Calculated properties

* BaTlBr3 in Pnma, No. 62: DFT-HSE06 calculated electronic band gap 4.76 eV